At the r2SCAN level, ScHf4NbSi4 (P4/m) shows a magnetization M of 0.07 μB per atom.
According to r2SCAN, LaRuSn2 (Cmcm) has a magnetization M of 0.00 μB per atom.
At the r²SCAN+rVV10 level, Mg2ZnTe3 (Cc) shows a magnetization M of 0.00 μB per atom.
According to r²SCAN+rVV10, La5Sn2Sb2 (Cmce) has a magnetization M of 0.00 μB per atom.
At the r2SCAN level, CeCrN2 (Pnma) shows a magnetization M of 0.00 μB per atom.
According to r²SCAN+D4, C4H2ON3ClF6 (P2_1/c) has a magnetization M of 0.00 μB per atom.
According to r2SCAN, Mg2Al2Te2Se3 (P-3m1) has a magnetization M of 0.00 μB per atom.
At the r2SCAN level, FeB2 (Pnma) shows a magnetization M of 0.00 μB per atom.
At the r²SCAN+rVV10 level, NdPtAl3 (I4mm) (remark: 4f moments left out) shows a magnetization M of 0.00 μB per atom.
According to r²SCAN+rVV10, cyclodecasulfur (S) (C2/c) has a magnetization M of 0.00 μB per atom.
According to rev-vdW-DF2, LiOH·H2O (C2/m) has a magnetization M of 0.00 μB per atom.
At the HSE06 level, Ag3MnCl6 (P21/c) (remark: the magnetic order is undecided) shows a magnetization M of 0.40 μB per atom.
According to rev-vdW-DF2, Ge3Te4 (R-3m) has a magnetization M of 0.00 μB per atom.
According to r2SCAN, NaScHfO4 (Pmc21) has a magnetization M of 0.00 μB per atom.
According to r2SCAN, Au2SiS3 (P2_1/c) has a magnetization M of 0.00 μB per atom.
According to r²SCAN+rVV10, CdZnTeSe (R3m) has a magnetization M of 0.00 μB per atom.